DFT results

Compound & Space group & Case & Theory & Remark & Surface energy per unit area [J m-2] \\
\hline
Ni$_{2}$RhGe$_{3}$ & Cmmm & (110)-oriented surface, NM calculation & r2SCAN meta-GGA & - & 1.43 \\
AgInZrSe2S2 & Imma & (101) surface & r2SCAN meta-GGA & - & 0.45 \\
Pt$_{4}$Si & Cmmm & (131)-oriented surface & DFT-LDA & - & 1.89 \\
La$_{3}$Ni$_{2}$RhZn$_{3}$ & P$\bar{6}$2m & (11$\bar{2}$0)-oriented surface, NM calculation & r2SCAN meta-GGA & - & 1.09 \\
MoGaB & Cmcm & (010)-oriented surface & r2SCAN meta-GGA & - & 1.55 \\
RbY$_{3}$S$_{4}$ & R$\bar{3}$m & (0001)-oriented surface, a different cut & r²SCAN+rVV10 & - & 0.80 \\
Nb3Pt3Au2 & P42/n & (001) surface & r2SCAN meta-GGA & - & 1.80 \\
HfTiMo & P3m1 & (0001) surface & r2SCAN meta-GGA & - & 2.07 \\
Lu2AcS4 & Cmcm & (001) surface & r2SCAN meta-GGA & - & 0.79 \\
PdS$_{2}$ (palladium disulfide) & P$\bar{1}$ & (101)-oriented surface & r²SCAN+rVV10 & may be polar & 0.68 \\
Tl$_{3}$CdBr$_{2}$Cl$_{3}$ & C2/m & (100)-oriented surface & r²SCAN+rVV10 & - & 0.20 \\
Ba$_{4}$Ag$_{3}$Si$_{20}$ & P$\bar{4}$3n & (111)-oriented surface & r2SCAN meta-GGA & - & 0.86 \\
HoCoSn & Pnma & (101)-oriented surface & r2SCAN meta-GGA & - & 1.10 \\
Hf3TiPo2 & Pmma & (001) surface & r²SCAN+D4 & - & 0.16 \\
Mn3H13P7O17 & P1 & (001) surface & r²SCAN+U+rVV10 & - & 0.04 \\
InPO$_{4}$ (indium phosphate) & Pnma & (110)-oriented surface & r2SCAN meta-GGA & - & 0.75 \\
Ag$_{3}$Al$_{5}$S$_{9}$ & P1 & (100)-oriented surface & r2SCAN meta-GGA & - & 0.23 \\
Ti$_{16}$N$_{17}$ & P$\bar{1}$ & (301)-oriented surface & r²SCAN+rVV10 & - & 1.80 \\
BaMgH$_{3}$Cl & Pnma & (210)-oriented surface & r2SCAN meta-GGA & - & 0.35 \\
Sb$_{4}$TeSe$_{5}$ & P2$_{1}$/c & (001)-oriented surface & r²SCAN+rVV10 & - & 0.19 \\
SrNd$_{2}$Os$_{3}$Si$_{9}$ & Cm & (021)-oriented surface & r2SCAN meta-GGA & - & 1.44 \\
Li$_{4}$Sc$_{3}$Zr$_{7}$Ir$_{8}$Cu$_{3}$Sn$_{6}$Sb$_{4}$ & Pm & (10$\bar{1}$)-oriented surface & r2SCAN meta-GGA & may be polar & 1.71 \\
Cd$_{23}$PtSe$_{24}$ & C2/m & (20$\bar{1}$)-oriented surface & r2SCAN meta-GGA & perhaps lowered by a distortion & 0.40 \\
Li$_{5}$Bi$_{4}$S$_{9}$ & I4/mmm & (001)-oriented surface & r²SCAN+rVV10 & - & 0.35 \\